Formula & Space group & Functional & Remark & net magnetic moment μ [μ_B/atom] \\
\hline
CsCu2F7 & P2/c & DFT-r2SCAN & - & 0.00 \\
Eu2WO2N2 & I4/mmm & r2SCAN+rVV10 & the magnetic order is undecided & 1.96 \\
monoclinic H7 Li4 N3 & #5 & DFT-HSE06 & - & 0.00 \\
hexagonal Cs2 K1 P1 & #194 & DFT-r2SCAN & - & 0.00 \\
orthorhombic EuHfO$_{3}$ & - & DFT-PBE & - & 0.00 \\
rhombohedral As3 Np3 Sr1 & #161 & DFT-PBE & - & 2.00 \\
LiMgAs & P4/nmm & r2SCAN+rVV10 & - & 0.00 \\
Ba3GaSiH5 & R3m & DFT-r2SCAN & - & 0.00 \\
monoclinic SrNi$_{2}$(PO$_{4}$)$_{2}$·2H$_{2}$O & #12 & r2SCAN+U & - & 0.00 \\
rhombohedral F12 Fe2 Mn3 & #167 & r2SCAN+U & - & 0.29 \\
orthorhombic F2 Li1 O2 Ta1 & #65 & DFT-r2SCAN & - & 0.00 \\
orthorhombic Cu1 Mn2 Te3 Tl1 & #38 & r2SCAN+rVV10 & - & 0.00 \\
rhombohedral Br6 Li2 Sn1 & #148 & vdW-DF3-opt2 & - & 0.00 \\
trigonal Bi1 N1 O1 Th2 & #156 & r2SCANh & - & 0.00 \\
orthorhombic K2 Na2 Se4 Si1 & #37 & r2SCAN+rVV10 & - & 0.00 \\
tetragonal Co1 Ga8 Gd2 & #123 & DFT-r2SCAN & - & 0.00 \\